Calculated properties

Crystal	Symmetry	System	observed	Method	Remark	Result
SrSnF6	R-3	-	-	r²SCAN	-	volumetric mass density 5.047 g/cc; average nearest-neighbor distance ⟨dNN⟩ 2.060 Å; a-axis lattice constant 7.150 Å; c 7.142 Å; ⟨d⟩ from the Sr site to its 12 NNs 2.730 Å
rhombohedral Zn4MgO5	R-3m	-	-	r²SCAN	doubtful	hole effective mass (harmonic mean over directions) 1.110 m0
In2SeS	R3m	-	-	HSE	-	atomic volume 25.1 A^3/atom
rhombohedral SnCdK2Br6	R3	-	-	r²SCAN	-	single-crystal elastic constant C13 19.05 GPa; single-crystal elastic constant C33 24.61 GPa; single-crystal elastic constant C44 8.31 GPa; Poisson's ratio from the Hill-averaged bulk and shear moduli 0.367; longitudinal sound speed in the polycrystalline material 2.948 km/s; polycrystalline transverse sound velocity 1.352 km/s
monoclinic Al4GaInP2As4	Cm	under biaxial strain of +3% in the (100) plane	-	GGA-PBEsol	-	atomic volume 23.7 A^3/atom
LN-type zinc metatitanate	-	under uniaxial strain of -4.5% in the [0001] direction, other dimensions fixed	unstrained ZnTiO3 (R-3): band gap 3.1 eV	HSE	-	calculated lowest direct band-gap energy E_dir 4.670 eV
rhombohedral HfCaSb2	R3m	-	-	LAK	-	calculated band gap 0.00 eV
orthorhombic Na2RbH3	Immm	ε_[001] = +1.5%, uniaxial	-	rSCAN	-	energy difference ΔE with respect to the unstrained lattice 0.276 meV per atom; uniaxial stress (tension positive) 0.466 GPa